B2 TiRu (space group Pm-3m, cubic), shear strain of +4.5% between the [001] and [110] directions / vdW-DF2 / D(E) averaged from about 0.2 eV below to about 0.2 eV above E_F: 0.301 states/eV per atom / average v_F: 6.405 10⁵ m/s / E(ε) − E(0): 6.905 meV atom⁻¹ / shear stress: 3.203 GPa
intermetallic PdNi2Al (space group P4/mmm, tetragonal) / rMS-RPBEl / D(E) averaged from about 0.2 eV below to about 0.2 eV above E_F: 0.581 states/eV per atom / average v_F: 3.224 10⁵ m/s / spin polarisation of the electronic states near the Fermi level: -63.59 % / maximum spin magnetic moment on a single atom: 0.436 μ_B
intermetallic ZrNbIn (space group I4mm, tetragonal) / DFT (PBEsol) / D(E) averaged from about 0.2 eV below to about 0.2 eV above E_F: 1.212 states/eV per atom / average v_F: 2.397 10⁵ m/s / Drude plasma energy ħω_p averaged over directions: 3.392 eV / ω_p (basal plane): 3.114 eV / ħω_p,c: 3.890 eV / (ρλ)_avg over directions: 11.76 10⁻¹⁶ Ω m²
Ga3BNSb3 (space group Cm) / r²SCAN+SOC / D(E) averaged from about 0.2 eV below to about 0.2 eV above E_F: 0.214 states/eV per atom
Ba2PtAu (space group Amm2) / optB86b-vdW / D(E) averaged from about 0.2 eV below to about 0.2 eV above E_F: 0.550 states/eV per atom / average v_F: 5.195 10⁵ m/s
W3Se4Te2 (space group P-3m1, trigonal), lattice fixed to that of Zr3Se4Te2 / DFT (r2SCAN) / D(E) averaged from about 0.2 eV below to about 0.2 eV above E_F: 0.536 states/eV per atom
yttrium platinum palladium silicide (Y2Pt3PdSi2) (space group P3m1, trigonal) / AM05 / D(E) averaged from about 0.2 eV below to about 0.2 eV above E_F: 0.430 states/eV per atom
intermetallic Mo2CuRh (space group I4/mmm, tetragonal), lattice fixed to that of Mo2IrRh / DFT (LDA) / D(E) averaged from about 0.2 eV below to about 0.2 eV above E_F: 1.307 states/eV per atom / average v_F: 2.867 10⁵ m/s
intermetallic MgAlIn2 (space group I-4m2, tetragonal), biaxially strained by +3% in the (001) plane, cell otherwise fixed / DFT (PBEsol) / D(E) averaged from about 0.2 eV below to about 0.2 eV above E_F: 0.415 states/eV per atom / average v_F: 12.08 10⁵ m/s / ⟨σ_∥⟩ (tension positive): 2.741 GPa
lanthanum oxide (La4O) (space group Pm-3m, cubic), (110) plane strained biaxially by -0.8% / DFT (r2SCAN) / D(E) averaged from about 0.2 eV below to about 0.2 eV above E_F: 1.063 states/eV per atom / E(ε) − E(0): 1.203 meV atom⁻¹ / ⟨σ_∥⟩ (tension positive): -0.828 GPa
LaPtAsF (space group P4/nmm, tetragonal) / hybrid DFT (HSE06) / D(E) averaged from about 0.2 eV below to about 0.2 eV above E_F: 0.535 states/eV per atom
intermetallic CaZn2Ag2 (space group I4/mmm, tetragonal) / WC / D(E) averaged from about 0.2 eV below to about 0.2 eV above E_F: 0.438 states/eV per atom
Sn2Te2SeS (space group Pm) / r²SCAN+SOC / D(E) averaged from about 0.2 eV below to about 0.2 eV above E_F: 0.180 states/eV per atom
intermetallic TaRuCu2 (space group I4/mmm, tetragonal) / DFT (r2SCAN) / D(E) averaged from about 0.2 eV below to about 0.2 eV above E_F: 0.389 states/eV per atom / average v_F: 4.453 10⁵ m/s / Drude plasma energy ħω_p averaged over directions: 4.754 eV / ω_p (basal plane): 5.185 eV / ħω_p,c: 3.745 eV / (ρλ)_avg over directions: 13.06 10⁻¹⁶ Ω m²
MnFe2Pd3 (space group P4/mmm) / vdW-DF-C09 (remark: not the ground state) / D(E) averaged from about 0.2 eV below to about 0.2 eV above E_F: 0.703 states/eV per atom / spin polarisation of the electronic states near the Fermi level: -59.84 % / maximum spin magnetic moment on a single atom: 3.642 μ_B
SnIn2GeN4 (space group I-42m, tetragonal) / DFT (PBEsol) / D(E) averaged from about 0.2 eV below to about 0.2 eV above E_F: 0.127 states/eV per atom
intermetallic Ti3Ga (space group Pm-3n, cubic) / hybrid DFT (HSE06) / D(E) averaged from about 0.2 eV below to about 0.2 eV above E_F: 0.777 states/eV per atom
intermetallic ZrIrCu (space group Cmcm, orthorhombic), at 5 GPa / DFT (PBEsol) / D(E) averaged from about 0.2 eV below to about 0.2 eV above E_F: 0.572 states/eV per atom
SrZnPdGe2 (space group I-4m2) / r²SCAN+SOC / D(E) averaged from about 0.2 eV below to about 0.2 eV above E_F: 0.318 states/eV per atom
Ag2CuSbO4 (space group P1, triclinic) / DFT (PBEsol) / D(E) averaged from about 0.2 eV below to about 0.2 eV above E_F: 0.276 states/eV per atom
Ti3MoCN3 (space group Pmm2) / AM05 / D(E) averaged from about 0.2 eV below to about 0.2 eV above E_F: 0.435 states/eV per atom
CoNi5 (space group P4/mmm), -0.8% uniaxial strain along [110] / r²SCAN+rVV10 / D(E) averaged from about 0.2 eV below to about 0.2 eV above E_F: 1.060 states/eV per atom / spin polarisation of the electronic states near the Fermi level: -75.69 % / maximum spin magnetic moment on a single atom: 1.985 μ_B
Au5Al (space group P4/mmm), on the lattice of Pt5Al / MS1 / D(E) averaged from about 0.2 eV below to about 0.2 eV above E_F: 0.247 states/eV per atom
Al2TaC3 (space group P-3m1), +1% biaxial strain in the (10-10) plane / WC / D(E) averaged from about 0.2 eV below to about 0.2 eV above E_F: 0.299 states/eV per atom